| formula | symmetry | case | theory | remark | result | experiment |
|---|---|---|---|---|---|---|
| Cu1 Ga1 S4 Zn2 | I-4, tetragonal | - | r²SCAN+rVV10 | - | formation enthalpy -0.8 eV atom⁻¹ | - |
| SrLa2B15H2 | I4/mmm | - | r2SCAN | - | ρ 4.23 g/cc; energy relative to competing phases 13 meV atom⁻¹; cohesive energy of the solid 5.95 eV atom⁻¹; Fermi-level density of states 0.09 per eV per atom | - |
| Mo1 O3 | P63/mcm, hexagonal | no spin | r²SCAN+U | - | formation enthalpy -1.9 eV atom⁻¹ | Mo1 O3 (orthorhombic, Pnma): formation enthalpy -745.17 kJ/mol (298.15 K, combustion calorimetry) |
| Zn2InPSe2 | P3m1 | - | r²SCAN+rVV10 | - | K_0 67 GPa | - |
| Mg5Al6O14 | P2/m | - | r2SCAN | - | atomic volume 9 Å³/atom | - |
| B1 Ga1 O4 Zn1 | R3, rhombohedral | - | r2SCAN | - | formation enthalpy -2.1 eV atom⁻¹ | - |
| PbLa2Se4 | I-42d | - | HSEsol, of the electrons alone, at long wavelengths | - | birefringence 0.073; refr. index 3.101 | - |
| O4 Pd2 W1 | C2/c, monoclinic | - | r2SCAN | - | atomic volume 13 Å³/atom | - |
| K1 Ni4 O8 | I4/m, tetragonal | - | r²SCAN+U | - | formation enthalpy -0.9 eV atom⁻¹ | - |
| B2 Hf1 O6 V1 | R-3, rhombohedral | temperature: 300, grain: 50 | Boltzmann equation in the hybrid HSE06 | without scattering by spins | orientationally averaged κ_ph at T = 300 K from the BTE with HSE06 force constants 11.58 W/(m K); smallest principal value of the HSE06 BTE lattice thermal conductivity tensor at 300 K 9.76 W/(m K); max-to-min anisotropy ratio of the phonon thermal conductivity at 300 K from HSE06 BTE calculations 1.28; average lattice thermal conductivity at 300 K for a grain size of 50 nm (HSE06) 5.2 W/(m K) | - |
| pyrite-type RuS2 | Pa-3 | (100) surface | r2SCAN | - | ionization potential (IP) 5.2 eV | - |
| N1 O1 P1 | I41/a, tetragonal | - | r2SCAN | - | atomic volume 16 Å³/atom | - |
| Ag2 Mg1 Si1 Te4 | I-4, tetragonal | temperature: 600, bands: hse06, carriers: electrons, doping: 19 | phonons at Γ and the response to a field (r²SCAN+rVV10) | - | ε_s (AMSET input) 9.7; effective polar-mode energy E_po 24 meV | - |
| Zn2GaAl2 | I4/mmm | - | vdW-DF-cx | - | total magnetic moment per atom 0.0 Bohr magnetons per atom | - |
| SrLu3GaSiO9 | P21/c | - | r2SCAN | - | atomic volume 13 Å³/atom | - |
| rhombohedral NdOF | - | - | HSE06 | 4f levels left out | computed bandgap energy 6.0 eV | - |